Computed values

With r2SCAN+rVV10, we obtain for LaCuMgTe3 [P21/m] an average Bader charge of La of 1.70 e, an average Bader charge of Cu of 0.12 e, an average Bader charge of Mg of 1.65 e and an average Bader charge of Te of -1.16 e.

With r²SCAN, we obtain for ScRhGe [Pnma] an average Bader charge of Sc of 1.60 e, an average Bader charge of Rh of -1.11 e and an average Bader charge of Ge of -0.49 e.

With r²SCAN, we obtain for Sr3GeO5 [I4cm, no. 108] an average Bader charge of Sr of 1.60 e, an average Bader charge of Ge of 2.36 e and an average Bader charge of O of -1.43 e.

With r2SCAN+rVV10, we obtain for Sr4SnSbO [Cmcm, no. 63] an average Bader charge of Sr of 1.38 e, an average Bader charge of Sn of -1.96 e, an average Bader charge of Sb of -2.01 e and an average Bader charge of O of -1.55 e.

Calculations on BiP5 [P21/m, no. 11] with r²SCAN yield an average Bader charge of Bi of 0.98 e and an average Bader charge of P of -0.20 e.

Calculations on BaLaGe2 [Cmcm] with r²SCAN yield an average Bader charge of Ba of 1.06 e, an average Bader charge of La of 1.14 e and an average Bader charge of Ge of -1.10 e.

Calculations on Ti3Pt4Al [Pmma] with r²SCAN yield an average Bader charge of Ti of 1.46 e, an average Bader charge of Pt of -1.56 e and an average Bader charge of Al of 1.85 e.

Calculations on Ba2SrAu2 [P4/mbm] with r²SCAN yield an average Bader charge of Ba of 1.11 e, an average Bader charge of Sr of 0.79 e and an average Bader charge of Au of -1.50 e.

With r²SCAN, we obtain for LiPa9O20 [P-1] an average Bader charge of Li of 0.94 e, an average Bader charge of Pa of 2.80 e and an average Bader charge of O of -1.31 e.

Calculations on Cr5NiIr6 [Immm, no. 71] with r²SCAN yield an average Bader charge of Cr of 0.97 e, an average Bader charge of Ni of 0.15 e and an average Bader charge of Ir of -0.83 e.

Calculations on CaIrIn2Al2 [Pmma] with r²SCAN yield an average Bader charge of Ca of 1.36 e, an average Bader charge of Ir of -3.56 e, an average Bader charge of In of -0.27 e and an average Bader charge of Al of 1.37 e.

With r²SCAN, we obtain for Ca2Pd15Ag2 [R-3m, no. 166] an average Bader charge of Ca of 1.48 e, an average Bader charge of Pd of -0.22 e and an average Bader charge of Ag of 0.14 e.

With r2SCAN+rVV10, we obtain for AgGeTeSe [P4mm, no. 99] an average Bader charge of Ag of 0.35 e, an average Bader charge of Ge of 0.49 e, an average Bader charge of Te of -0.24 e and an average Bader charge of Se of -0.60 e.

With r2SCAN+rVV10, we obtain for Cs2CdBr2F2 [I4/mmm] an average Bader charge of Cs of 0.85 e, an average Bader charge of Cd of 1.28 e, an average Bader charge of Br of -0.67 e and an average Bader charge of F of -0.83 e.

Calculations on VW5Ir6 [Immm] with r²SCAN yield an average Bader charge of V of 1.20 e, an average Bader charge of W of 0.90 e and an average Bader charge of Ir of -0.95 e.

With r²SCAN, we obtain for FeNiIr2 [I4/mmm, no. 139] an average Bader charge of Fe of 0.81 e, an average Bader charge of Ni of 0.27 e and an average Bader charge of Ir of -0.54 e.